Simulation summary

| Compound | Space group | Theory | Result |
|---|---|---|---|
| tetragonal BaScNi₄P₄ | P4/mmm, tetragonal | r2SCAN meta-GGA | incompressibility 109 GPa |
| monoclinic C₇H₈BiBr₃Te | P2₁/c, monoclinic | r2SCAN+rVV10 shifted to the HSE06 gap | n(0) 2.10; ion-clamped dielectric constant 4.42; real part of the complex refractive index at 589 nm 2.23; optical birefringence (λ → ∞) 0.087; birefringence value (Δn) at λ = 589 nm 0.167; νd 10 |